First-principles data

According to r²SCAN, diffusion of the pair of substitutional Ru and a vacancy on Al sites in bulk θ-CuAl2 (remark: not checked against measurements) has a migration energy (Em) of 1.18 eV.